Computed values

Cd2MgS3 (Imm2); PBEsol; formation enthalpy: -0.88 eV per atom
Al5As4Sb (I-4); HSE06; computed smallest valence-to-conduction band gap at the same k-point: 2.400 eV
NbWGeC3 (P3m1); r2SCAN; lowest Γ-point phonon frequency excluding acoustic modes (imaginary reported as negative): 89.37 cm⁻¹
K2PtSeS (C2/c); LDA; atomic volume: 23.8 Å3/atom
Sb2O2Te (I4/mmm); r2SCAN; electronic DOS in a window of about ±0.2 eV centered on the Fermi energy: 0.075 states/eV per atom
H (I4/mmm), at 1 GPa; MACE-MPA-0+D3(BJ) (machine-learned potential); lowest Γ-point phonon frequency excluding acoustic modes (imaginary reported as negative): 223.8 cm⁻¹
Na2HOBr (P21/m); PBEsol (remark: doubtful); harmonic average of the effective mass of holes over crystal directions: 0.893 m_e
RaS2 (C2/c), -0.8% (001) biaxial strain; HSE06; distance from sulfur to the furthest atom in its first coordination sphere: 2.106 angstrom; out-of-plane strain ε_⊥ for the (001) orientation: 0.760 %
Na3Hg2In3Te8 (P-4); r2SCAN+rVV10+SOC (remark: doubtful: it includes the strain energy of another functional's geometry); formation enthalpy: -0.55 eV per atom
defect zinc-blende Si3P4, +1.5% biaxial strain parallel to (110), zero out-of-plane strain; HSE06; computed bandgap energy: 1.07 eV
Al2TaC3 (P-3m1), -2% (10-10) biaxial strain; PBEsol; atomic volume: 9.9 Å3/atom
SrZn2In (F-43m), lattice parameters set to SrMg2In values; r2SCAN (remark: without LO-TO splitting); highest-frequency Γ mode without LO–TO splitting: 125 cm⁻¹
Mg2Si2P3Sb (C2); PBEsol (remark: without LO-TO splitting); highest-frequency Γ mode without LO–TO splitting: 470 cm⁻¹
Ge3Si4C7 (R3m); PBEsol; stiffness matrix element C13: 58.81 GPa; stiffness matrix element C33: 499.1 GPa; stiffness matrix element C44: 145.7 GPa; Poisson's ratio (Hill): 0.177; estimated Vickers hardness (empirical correlation): 25.60 GPa; longitudinal sound speed in the polycrystalline material: 9.832 km/s
BaZn2SiGe (Imm2); PBEsol; formation enthalpy: -0.31 eV per atom
PdMnO2 (R-3m); PBEsol; computed bandgap energy: 0.00 eV
Y3PdAg2 (P4/mmm), external pressure of 1.5 GPa; HSE06; computed bandgap energy: 0.00 eV
Li3TaTe4 (P-43m); r2SCAN; harmonic average of the effective mass of holes over crystal directions: 1.195 m_e
MgCd4Te5 (Imm2); PET-OMat-S (machine-learned potential); K_0: 35 GPa
PF3 (Ama2), external pressure of 1 GPa; HSE06+D3(BJ); lowest Γ-point phonon frequency excluding acoustic modes (imaginary reported as negative): 49.55 cm⁻¹
MgZnTe2 (I-42d), +1% (110) biaxial strain; SG4; atomic volume: 30.8 Å3/atom
Li2TiSe3 (Imm2); PBEsol (remark: doubtful); CBM effective mass: 1.73 m_e
CsAg2CeCl6 (R3), on the lattice of CsNa2CeCl6; PBEsol; mean nearest-neighbour distance: 2.798 angstrom; mean distance between the silver site and the 6 closest atoms: 2.801 angstrom
InB4NP4 (R3m); r2SCAN+SOC; harmonic average of the effective mass of holes over crystal directions: 0.423 m_e
Nb2Pd3 (Immm), +3% [010] uniaxial strain; r2SCAN; lowest Γ-point phonon frequency excluding acoustic modes (imaginary reported as negative): 78.52 cm⁻¹
ZrHfSe4 (P2/m); r2SCAN+rVV10; maximum zone-centre vibrational frequency of the computational cell: 244.5 cm⁻¹
Sn2TiO4 (P-3m1); CAM-B3LYP; lowest Γ-point phonon frequency excluding acoustic modes (imaginary reported as negative): -222.7 cm⁻¹
Al3PAs2 (P3m1); PBEsol; formation enthalpy: -0.47 eV per atom
CsLiCdO2 (C2/m); PBEsol (remark: without LO-TO splitting); highest-frequency Γ mode without LO–TO splitting: 489 cm⁻¹
Zn4S3Se (P-4m2); LDA (VWN); computed bandgap energy: 1.60 eV
Sn2GeSi (I212121); PET-OMAD-S (machine-learned potential); atomic volume: 27.4 Å3/atom
SrMg2O3 (Immm); PET-OMAD-S (machine-learned potential); G_VRH: 72.03 GPa; VRH Young's modulus: 179.8 GPa; Poisson's ratio (Hill): 0.248; longitudinal sound speed in the polycrystalline material: 7.163 km/s; isotropic aggregate V_S: 4.146 km/s; θ_D from elastic constants: 595.7 K